Crystal	Case	Functional	Remark	Result
H-covered Si(001)-2×1, strained by +1.5% in its plane	reaction SiCl2(g) + H* → SiHCl2* (insertion in a surface bond) at a surface Si atom, 2.44 nm² surface cell	r2SCAN+rVV10	not checked against measurements	adsorption energy before reaction (negative if bound) -0.67 eV; energy of the product relative to the separated reactants -2.04 eV
α-AlF3(01-12) with one added AlF3 unit	ligand transfer F* + HBr → Br* + HF, which hands Br to the added Al atom (originally bonded to 5 F), 1.92 nm² cell	rev-vdW-DF2//r2SCAN+rVV10	not checked against measurements	adsorption energy before reaction (negative if bound) -0.83 eV; net reaction energy including product desorption, relative to the separated reactants 0.36 eV; reaction energy from the separated reactants to the adsorbed products, before desorption 0.16 eV; desorption energy (E_des) of the gas-phase product 0.20 eV